Simulation summary

* FrAu (Cmcm, no. 63): r²SCAN lightness (L*) 61, CIELAB red-green coordinate a* 0.00, CIE b* -2, metric chroma C*ab 2
* Mg2TiPd8 (C2/m, no. 12): r²SCAN lightness (L*) 85, CIELAB red-green coordinate a* -1, CIE b* 1, metric chroma C*ab 1
* Nb2PtTe6 (C2/m, no. 12): r2SCAN+rVV10 lightness (L*) 70, CIELAB red-green coordinate a* 2, CIE b* 0.00, metric chroma C*ab 2
* Y3In11 (Immm): r²SCAN lightness (L*) 86, CIELAB red-green coordinate a* 1, CIE b* -1, metric chroma C*ab 1
* Nb4WRh (P2/m, no. 10): r²SCAN lightness (L*) 84, CIELAB red-green coordinate a* 1, CIE b* 6, metric chroma C*ab 6
* BaCuP (Cmcm, no. 63): r2SCAN+rVV10 lightness (L*) 60, CIELAB red-green coordinate a* 8, CIE b* 1, metric chroma C*ab 8
* CaMnCoC2 (I-4m2): r²SCAN lightness (L*) 68, CIELAB red-green coordinate a* 0.00, CIE b* 0.00, metric chroma C*ab 1
* BaNiPtIn2 (P4/nmm, no. 129): r²SCAN lightness (L*) 81, CIELAB red-green coordinate a* 0.00, CIE b* 13, metric chroma C*ab 13
* Ni2PdPt3 (P4/mmm, no. 123): r²SCAN lightness (L*) 87, CIELAB red-green coordinate a* 1, CIE b* 3, metric chroma C*ab 3
* Mg2Ni3P (P63/mmc, no. 194): r²SCAN lightness (L*) 74, CIELAB red-green coordinate a* 4, CIE b* -5, metric chroma C*ab 6
* CoPt5Cu4 (P4/mmm, no. 123): r²SCAN lightness (L*) 84, CIELAB red-green coordinate a* 1, CIE b* 7, metric chroma C*ab 7
* SrInAl (Ima2, no. 46): r²SCAN lightness (L*) 83, CIELAB red-green coordinate a* -3, CIE b* 0.00, metric chroma C*ab 3
* La6AsP2Se3 (C2/m, no. 12): r2SCAN+rVV10 lightness (L*) 55, CIELAB red-green coordinate a* -10, CIE b* -9, metric chroma C*ab 13
* Au3In (Pmmn, no. 59): r²SCAN lightness (L*) 83, CIELAB red-green coordinate a* 1, CIE b* -1, metric chroma C*ab 1
* Cu8Ga (I4/mmm, no. 139): r²SCAN lightness (L*) 87, CIELAB red-green coordinate a* 6, CIE b* 12, metric chroma C*ab 14
* LiSc2MgHg4 (R-3m, no. 166): r²SCAN lightness (L*) 73, CIELAB red-green coordinate a* 6, CIE b* -9, metric chroma C*ab 11
* Y6Pt2Se3S (C2/m): r²SCAN lightness (L*) 57, CIELAB red-green coordinate a* -7, CIE b* 0.00, metric chroma C*ab 7
* Pt5Cu6Ag (Cmmm, no. 65): r²SCAN lightness (L*) 81, CIELAB red-green coordinate a* 3, CIE b* 2, metric chroma C*ab 3
* Ti5Co4Ag (P4/mmm): r²SCAN lightness (L*) 74, CIELAB red-green coordinate a* 2, CIE b* -5, metric chroma C*ab 5
* GeTe (R-3m): r2SCAN+rVV10 lightness (L*) 77, CIELAB red-green coordinate a* -3, CIE b* -3, metric chroma C*ab 5
* SrY3S4 (Cmmm): r²SCAN lightness (L*) 81, CIELAB red-green coordinate a* -1, CIE b* 69, metric chroma C*ab 69
* Zr6Bi2Te (Amm2, no. 38): r²SCAN lightness (L*) 79, CIELAB red-green coordinate a* -1, CIE b* 10, metric chroma C*ab 10
* La5RhS4 (I4/mmm): r2SCAN+rVV10 lightness (L*) 57, CIELAB red-green coordinate a* 17, CIE b* -11, metric chroma C*ab 20
* Y2MgCu2 (Cmmm, no. 65): r²SCAN lightness (L*) 79, CIELAB red-green coordinate a* -1, CIE b* 3, metric chroma C*ab 3